[MACE-MPA-0+D3(BJ) (machine-learned potential)] K3BiCl6 (Fm-3m): formation enthalpy = -1.75 eV atom⁻¹
[PBEsol] Al3Ga2ScN6 (No. 156): formation enthalpy = -1.20 eV atom⁻¹
[PET-OMat-S (machine-learned potential)] NiMnSb6 (No. 12): formation enthalpy = -0.08 eV atom⁻¹
[MS2] Mg4GeSiO8 (P3m1) (remark: doubtful: it includes the strain energy of another functional's geometry): formation enthalpy = -2.70 eV atom⁻¹
[MACE-MPA-0+D3(BJ) (machine-learned potential)] Al4GaP5 (No. 44): formation enthalpy = -0.55 eV atom⁻¹
[PBEsol] Nd2PdO4 (I4/mmm): formation enthalpy = -2.61 eV atom⁻¹
[PBEsol] AgRbF3 (No. 221): formation enthalpy = -1.88 eV atom⁻¹
[PET-OMat-S (machine-learned potential)] Al8CoLu2 (No. 123): formation enthalpy = -0.43 eV atom⁻¹